GeSi2 (space group P-3m1), +2.4% uniaxial strain along [1-100] by PET-MAD-S 1.6 (machine-learned potential) → elastic strain energy 4.916 meV per atom, axial stress under uniaxial loading (tensile positive) 3.111 GPa
Si2CN4 (space group No. 41), +1.2% biaxial strain in the (001) plane by PBEsol → elastic strain energy 4.838 meV per atom, ⟨σ∥⟩ (tension positive) 4.923 GPa
alpha-Ti3C2Si, +3% biaxial strain in the (0001) plane by CHGNet 0.3.0 (machine-learned potential) → elastic strain energy 15.90 meV per atom, ⟨σ∥⟩ (tension positive) 6.843 GPa
low-temperature 2H-barium manganese trioxide, -0.5% uniaxial strain along [0001] by MACE-MPA-0 (machine-learned potential) → elastic strain energy 0.245 meV per atom, axial stress under uniaxial loading (tensile positive) -1.077 GPa
Hf3TiN4 (space group No. 25), -1.5% uniaxial strain along [001] by PBE → elastic strain energy 3.746 meV per atom, axial stress under uniaxial loading (tensile positive) -7.031 GPa
defect chalcopyrite CdAl2Te4 (space group I-4), -1% uniaxial strain along [100] by PBE → elastic strain energy 0.292 meV per atom, axial stress under uniaxial loading (tensile positive) -0.281 GPa
Ga2Al3NP4 (space group No. 8), -1.5% biaxial strain in the (100) plane, other dimensions held by PET-OMAD-S (machine-learned potential) → elastic strain energy 5.935 meV per atom, ⟨σ∥⟩ (tension positive) -3.625 GPa
Co3NiSi8 (space group No. 166), -1% uniaxial strain along [1-100] by GFN1-xTB (tight binding) → elastic strain energy 0.508 meV per atom, axial stress under uniaxial loading (tensile positive) -1.204 GPa
SrSbSe2F (space group No. 129), +2.4% biaxial strain in the (001) plane, other dimensions held by PBE+D3(BJ) → elastic strain energy 11.16 meV per atom, ⟨σ∥⟩ (tension positive) 3.060 GPa
Ge3Si3N8 (space group Cc), +2.4% biaxial strain in the (001) plane, other dimensions held by PBE → elastic strain energy 18.30 meV per atom, ⟨σ∥⟩ (tension positive) 10.13 GPa
W2MoO9 (space group No. 65), -1% biaxial strain in the (010) plane by PBE → elastic strain energy 4.747 meV per atom, ⟨σ∥⟩ (tension positive) -4.851 GPa
Li2HfMoO6 (space group No. 5), -2.4% biaxial strain in the (010) plane by PBE → elastic strain energy 6.261 meV per atom, ⟨σ∥⟩ (tension positive) -3.159 GPa
MnNi3 (space group No. 221), -0.8% biaxial strain in the (110) plane by MEAM (force field) → elastic strain energy 1.377 meV per atom, ⟨σ∥⟩ (tension positive) -2.457 GPa
MoSSe, sheet, -0.8% uniaxial strain in its plane, at right angles to a shortest lattice vector by Stillinger-Weber (force field) → elastic strain energy 0.583 meV per atom, uniaxial stress (tension positive) -0.775 N/m
body-centered cubic niobium metal, +2% biaxial strain in the (001) plane, other dimensions held by PBE (remark: doubtful) → elastic strain energy 16.37 meV per atom
Sc2InGaO6 (space group No. 146), -1% uniaxial strain along [0001] by SevenNet-0 (machine-learned potential) → elastic strain energy 0.625 meV per atom, axial stress under uniaxial loading (tensile positive) -1.694 GPa